First-principles data

With r2SCAN+rVV10, we obtain for Lu$_{2}$Ir (Pnma) a density of 13.52 g/cm^3, an energy above the lowest-energy combination of other phases of 13 meV per atom, an E$_{coh}$ per atom of 6.40 eV per atom and a density of states at the Fermi energy of 1.05 per eV per atom.
Calculations on Sc11RhW12O48 (P2/m) with r2SCAN+U yield a density of 7.08 g/cm^3 and an energy above the lowest-energy combination of other phases of 22 meV per atom.
With DFT (r2SCAN), we obtain for Ba4Ta2O9 (P63/m) a density of 6.59 g/cm^3 and an E$_{coh}$ per atom of 6.54 eV per atom.
Calculations on MgPd$_{2}$Au (Fm$\bar{3}$m) with DFT (r2SCAN) yield a density of 11.29 g/cm^3, an energy above the lowest-energy combination of other phases of 40 meV per atom, an E$_{coh}$ per atom of 3.83 eV per atom and a density of states at the Fermi energy of 0.20 per eV per atom.
Calculations on TmIn$_{3}$ (Pm$\bar{3}$m) with DFT (r2SCAN) yield a density of 8.90 g/cm^3, an energy above the lowest-energy combination of other phases of -81 meV per atom and a density of states at the Fermi energy of 0.48 per eV per atom.
With DFT (r2SCAN), we obtain for Nd$_{2}$Fe$_{4}$Co$_{13}$ (R3m) a density of 8.44 g/cm^3, an energy above the lowest-energy combination of other phases of 68 meV per atom and a density of states at the Fermi energy of 0.84 per eV per atom.
With r2SCAN+rVV10, we obtain for Ca$_{2}$GeO$_{4}$ (Fd$\bar{3}$m) a density of 4.02 g/cm^3, an energy above the lowest-energy combination of other phases of 136 meV per atom and an E$_{coh}$ per atom of 5.55 eV per atom. As measured, Ca2GeO4 (α) has a density of 3.62 g/cm³.
With DFT (r2SCAN), we obtain for Nb$_{5}$Pt (Cmmm) a density of 10.47 g/cm^3, an energy above the lowest-energy combination of other phases of 62 meV per atom, an E$_{coh}$ per atom of 6.55 eV per atom and a density of states at the Fermi energy of 0.74 per eV per atom.
With r2SCAN+U, we obtain for Ba$_{16}$Mn$_{7}$GaO$_{32}$ (C2/m) a density of 6.36 g/cm^3, an energy above the lowest-energy combination of other phases of 30 meV per atom and a density of states at the Fermi energy of 0.29 per eV per atom.
With DFT (r2SCAN), we obtain for Ta$_{6}$Ni$_{7}$ (R$\bar{3}$m) a density of 14.02 g/cm^3, an E$_{coh}$ per atom of 6.44 eV per atom and a density of states at the Fermi energy of 0.77 per eV per atom.
Calculations on BaTi4O9 (Pmmn) with DFT (r2SCAN) yield a density of 4.50 g/cm^3, an energy above the lowest-energy combination of other phases of 9 meV per atom and an E$_{coh}$ per atom of 6.67 eV per atom. In experiments on it, the density is 4.6 g/cm³ (given as specific gravity).
With DFT (r2SCAN), we obtain for Pb$_{16}$Zr$_{12}$Ti$_{3}$RuO$_{48}$ (P1) a density of 7.96 g/cm^3, an energy above the lowest-energy combination of other phases of 38 meV per atom and an E$_{coh}$ per atom of 5.95 eV per atom.
Calculations on Ag2HgSnSeS3 (Cm) with DFT (r2SCAN) yield a density of 5.78 g/cm^3, an energy above the lowest-energy combination of other phases of 6 meV per atom and an E$_{coh}$ per atom of 2.89 eV per atom.
Calculations on YNi$_{6}$Si$_{4}$ (P$\bar{6}$m2) with DFT (r2SCAN) yield a density of 6.72 g/cm^3, an energy above the lowest-energy combination of other phases of 4 meV per atom, an E$_{coh}$ per atom of 5.29 eV per atom and a density of states at the Fermi energy of 0.50 per eV per atom.
With DFT (r2SCAN), we obtain for PuRu2Si2 (I4/mmm) a density of 9.89 g/cm^3, an energy above the lowest-energy combination of other phases of -138 meV per atom, an E$_{coh}$ per atom of 5.87 eV per atom and a density of states at the Fermi energy of 0.45 per eV per atom.
Calculations on Sr2Zn3As2O2 (I4/mmm) with DFT (r2SCAN) yield a density of 5.81 g/cm^3, an energy above the lowest-energy combination of other phases of -4 meV per atom and an E$_{coh}$ per atom of 3.64 eV per atom.
Calculations on Fe3CuN (Pm-3m) with DFT (r2SCAN) yield a density of 7.51 g/cm^3, an energy above the lowest-energy combination of other phases of 70 meV per atom, an E$_{coh}$ per atom of 4.54 eV per atom and a density of states at the Fermi energy of 0.63 per eV per atom.
With DFT (r2SCAN), we obtain for NiAsO$_{4}$ (I4$_{1}$md) a density of 5.91 g/cm^3, an energy above the lowest-energy combination of other phases of 29 meV per atom and an E$_{coh}$ per atom of 4.33 eV per atom.
Calculations on LiTi7Al24 (P4/mmm) with DFT (r2SCAN) yield a density of 3.27 g/cm^3, an energy above the lowest-energy combination of other phases of 19 meV per atom, an E$_{coh}$ per atom of 4.15 eV per atom and a density of states at the Fermi energy of 0.32 per eV per atom.
With DFT (r2SCAN), we obtain for CrB-type LaGa (Cmcm) a density of 6.18 g/cm^3, an energy above the lowest-energy combination of other phases of -13 meV per atom, an E$_{coh}$ per atom of 4.08 eV per atom and a density of states at the Fermi energy of 0.65 per eV per atom.
With DFT (r2SCAN), we obtain for Mg$_{2}$PtSn (P6$_{3}$/mmc) a density of 7.72 g/cm^3, an energy above the lowest-energy combination of other phases of 20 meV per atom, an E$_{coh}$ per atom of 3.69 eV per atom and a density of states at the Fermi energy of 0.18 per eV per atom.
Calculations on orthorhombic YMnO$_{3}$ with DFT (r2SCAN) yield a density of 5.65 g/cm^3, an energy above the lowest-energy combination of other phases of -24 meV per atom and an E$_{coh}$ per atom of 6.20 eV per atom. Experimentally, YMnO3 (hexagonal, P63cm) has a density of 5.14 g/cm³ (single crystal).
With r2SCAN+rVV10, we obtain for CaAg8Cd3Si4Te8Se8 (C2) a density of 5.53 g/cm^3, an energy above the lowest-energy combination of other phases of 85 meV per atom and an E$_{coh}$ per atom of 3.25 eV per atom.
Calculations on Mg$_{2}$Cd$_{3}$TeS$_{4}$ (I$\bar{4}$m2) with DFT (r2SCAN) yield a density of 4.10 g/cm^3, an energy above the lowest-energy combination of other phases of 42 meV per atom and an E$_{coh}$ per atom of 3.14 eV per atom.